DFT results

compound	system	functional	remark	log k (base 10, s⁻¹) referenced to the adsorbed state, T = 300 °C	log k (base 10, s⁻¹) referenced to the adsorbed state, T = 400 °C
Si(100)-(2×1), with one OH and one H on each dimer, and every OH on the same side of the row	reaction O-H* + GaMe3 → O-GaMe2* + CH4 (first ligand exchange), 1.18 nm² cell	transition-state theory on ωB97M-V//r2SCAN+rVV10	r2SCAN+rVV10 missed its lab check on barriers	4.4	5.7